DFT results

* K₂ZrTeO₆ (Fm3̄m): r²SCAN calculated direct band gap 3.09 eV, calculated band gap including spin-orbit coupling 3.06 eV
* Ba₂Ni₃F₁₀ (C2/m): r²SCAN+U calculated volume deformation potential of the minimum direct band gap -0.97 eV, d ln M/d ln V 0.02, bulk modulus (K) 79.7 GPa
* Ti₆MoRu (I4/mmm): r²SCAN magnetic moment per atom 0.00 μB/atom
* LaAuAl₅ (P4/mmm): r²SCAN density of states at the Fermi energy including spin-orbit interaction 0.28 per eV per atom
* Tm2ZnS4 (Pnma): r²SCAN mean Bader basin volume V_Bader of Tm 14.5 Å3, mean Bader basin volume V_Bader of Zn 13.3 Å3, mean Bader basin volume V_Bader of S 29.7 Å3
* Zn₅Al₃ (Cmmm): r²SCAN mean Bader basin volume V_Bader of Zn 16.1 Å3, mean Bader basin volume V_Bader of Al 13.5 Å3
* TiRh₅Si (P4/mmm): r²SCAN mean Bader basin volume V_Bader of Ti 9.0 Å3, mean Bader basin volume V_Bader of Rh 16.3 Å3, mean Bader basin volume V_Bader of Si 9.1 Å3
* Lu₄NiGa₁₂ (Im3̄m): r²SCAN 4s orbital population per Ga atom (occupied states) 1.0, normalized first moment of the occupied Ga 4s projected density of states about EF -6.67 eV, 4p orbital population per Ga atom (occupied states) 2.0, normalized first moment of the occupied Ga 4p projected density of states about EF -3.84 eV
* C₂₄H₂₈N₄O₁₄ (P1): r²SCAN+rVV10 shifted to the HSE06 gap zero-frequency electronic refractive index 1.74, high-frequency relative permittivity 3.02, refractive index n (λ = 589 nm) 1.79, birefringence in the long-wavelength limit 0.360, birefringence at 589 nm 0.405, lowest photon energy with direct absorption coefficient α_dir ≥ 1 μm⁻¹ 2.74 eV
* Sr₆Ca₇ (R3̄m): r²SCAN B0 15 GPa
* Rb₂KWO₃F₃ (Fmm2): r²SCAN effective mass of holes in the a direction 4.0 m_e, hole effective mass along the c axis 4.3 m_e
* ZrTa5C6 (C2/m): r²SCAN real part ε1 of the complex permittivity for 633 nm light -7.6, Im(ε) at 633 nm 7.8
* Cs3PuBr7 (Cm): r²SCAN+rVV10 shifted to the HSE06 gap refractive index at 589 nm for light polarized at 45° to a 1.90, refractive index at 589 nm in a direction 4° from the b axis 1.95, RI at 589 nm (25° from the c axis) 2.08
* Fe3Al (I4/mmm): r²SCAN reflectance at 450 nm 51 %, reflectance at 550 nm 55 %, reflectance at 633 nm 55 %, reflectance at 650 nm 54 %
* ThMoB₄ (Cmmm): r²SCAN smallest boron–boron separation d_min 1.73 angstrom, minimum Mo–B interatomic distance 2.41 angstrom, minimum Th–B interatomic distance 2.79 angstrom
* TiMoZn₆ (P4/mmm): r²SCAN L* value 72, redness (a*) -2, b* coordinate in CIELAB colour space -2, C* (CIELAB color) 3
* HfRhPtIn (I4̄m2): r²SCAN ⟨ε2^inter⟩ (800–2500 nm) 28
* Mg₃Rh (Pmmn): r²SCAN smallest magnesium–magnesium separation d_min 2.80 angstrom, minimum Mg–Rh interatomic distance 2.81 angstrom
* Sc₂Pd₂Au (P4/mbm): r²SCAN unscreened free-electron (Drude) plasma energy 4.02 eV, minimum unscreened plasma energy over polarizations 3.90 eV, lowest volume plasmon energy Ep 10.84 eV, plasmonic quality factor −ε1/ε2 at 633 nm 0.12, solar absorptance αs (opaque) 42 %, visible light transmittance of a 10 nm film 36 %
* Y₂NiIr (Amm2): r²SCAN (remark: metallic, and in good metals electrons carry most of the heat) Pugh ratio (K/G) 2.83, longitudinal sound velocity 4.09 km s⁻¹, S-wave velocity VS 2.00 km s⁻¹, mean acoustic wave velocity 2.25 km s⁻¹, Debye temp. 243 K, minimum phonon thermal conductivity 0.59 W/m·K
* Pd₅Sn (C2/m): r²SCAN (remark: metallic, and in good metals electrons carry most of the heat) Pugh ratio (K/G) 3.82, longitudinal sound velocity 4.51 km s⁻¹, S-wave velocity VS 1.99 km s⁻¹, mean acoustic wave velocity 2.24 km s⁻¹, Debye temp. 267 K, minimum phonon thermal conductivity 0.76 W/m·K
* Bi2CoO6 (P321): r²SCAN+U E_form -1.09 eV/atom
* NiAs-type titanium monoantimonide: r²SCAN 3d orbital population per Ti atom (occupied states) 2.9, normalized first moment of the occupied Ti 3d projected density of states about EF -1.94 eV, 5s orbital population per Sb atom (occupied states) 1.6, normalized first moment of the occupied Sb 5s projected density of states about EF -9.87 eV, 5p orbital population per Sb atom (occupied states) 3.8, normalized first moment of the occupied Sb 5p projected density of states about EF -3.16 eV
* ordered ScTe₀.₂₅Se₀.₇₅ (Pmmm): r²SCAN interband part of Im ε(ω) at a photon energy of 3 eV 2.3, interband part of Im ε(ω) at a photon energy of 5 eV 8.4